At the PBEsol level, a neutral N-site vacancy (V$_{\mathrm{N}}$) (site 3 of 7) in monoclinic Sc$_4$GaAl$_2$N$_7$ [Cm] (vs. pure elements, 28 atoms/cell) shows a formation energy of 2.9 eV.
According to HSE06, a neutral Si-on-C antisite defect (Si$_{\mathrm{C}}$) (site 1 of 6) in trigonal Ta$_2$NbSi$_3$C$_6$ [P3m1] (vs. pure elements, 36 atoms/cell) (remark: doubtful: it includes the strain energy of another functional's geometry) has a formation energy of 2.3 eV.